DFT results

1. LaLuAl2O6 in Imm2: WC E_form -3.45 eV per atom
2. SnGe2SeTe2 in P3m1: LDA E_form -0.20 eV per atom
3. MoCoSi in P-62m: MACE-MPA-0 (machine-learned potential) E_form -0.46 eV per atom
4. cubic ZrO2: LDA (remark: doubtful: it includes the strain energy of another functional's geometry) E_form -3.80 eV per atom [expt.: ZrO2 (monoclinic, P21/c): formation enthalpy -261.5 kcal/mol (298 K)]
5. ordered Sn0.5Ge0.5Se2 in Cmmm: LAK E_form 0.02 eV per atom
6. CoAg in P-6m2: SevenNet-l3i5 (machine-learned potential) E_form 0.47 eV per atom
7. Ti3AlSi in Pm-3m: MACE-MPA-0 (machine-learned potential) E_form 0.13 eV per atom
8. RuPtPdNi in Pmmm: r2SCAN (remark: doubtful: it includes the strain energy of another functional's geometry) E_form 0.16 eV per atom